With r²SCAN+U, we obtain for VP2O7 (space group No. 4) a shear modulus of 42 GPa and a Young's modulus of 105 GPa.
Calculations on V2O3 (space group No. 73) with r²SCAN+U yield a shear modulus of 87 GPa and a Young's modulus of 229 GPa. Measurements on V2O3 (α-Al2O3 type (trigonal), R-3c) find a shear modulus of 80.18 GPa (single crystal, 273 K, Hill average, ultrasonic pulse).
With r²SCAN+U, we obtain for La5Cr5O14 (space group C2/c) a shear modulus of 86 GPa and a Young's modulus of 221 GPa.
Calculations on MgHfFe2Si2H2 (space group No. 99) with DFT-PBEsol yield a shear modulus of 69 GPa and a Young's modulus of 177 GPa.
With DFT-r2SCAN, we obtain for TaNb2C3 (space group No. 12) a shear modulus of 220 GPa and a Young's modulus of 538 GPa.
Calculations on LiZnScN2 (space group No. 156) with DFT-r2SCAN yield a shear modulus of 123 GPa and a Young's modulus of 296 GPa.
Calculations on Ba4TiNb3O12 (space group Im-3m) with DFT-r2SCAN yield a shear modulus of 104 GPa and a Young's modulus of 263 GPa.
With DFT-r2SCAN, we obtain for B1 BaO a shear modulus of 37 GPa and a Young's modulus of 96 GPa. In experiments on it, the shear modulus is 36 GPa (cubic, single crystal, 298 K, Hill average from single-crystal moduli).